Computed values

Formula  Space group  Case  Method  Remark  Average volume per atom [Å^3/atom]
La2YO3  P-3m1  -2.4% biaxial strain in the (0001) plane  HSE06  -  15.5
BaCdGaGe₂  I-4m2  -  optPBE-vdW  -  25.6
Al₂SeSTe  Cc  -  PBEsol  -  26.3
WVSiN  Pmm2  -  r2SCAN+D3(BJ)-ATM  -  12.0
Hf2Zr2GeSi  C2  -  r2SCAN+D3(BJ)-ATM  -  19.1
CuPd₂Al₄  Cmmm  -  optB88-vdW  -  15.6
Sr₄Te₃  R-3m  P = 2 GPa  PBEsol  -  37.1
V₂Al₃  C2/m  -  r2SCAN  -  14.3
Si₃C  P3m1  P = 10 GPa  Tersoff (force field)  -  13.4
MgZn3O4  I-42m  -  PBEsol  -  11.8
Mn₃Ni  Pm-3m  -  GAM  doubtful: a missing or small moment may come from starting with too little spin, or none  10.5
Zn4STe3  R3m  -  LDA  -  25.1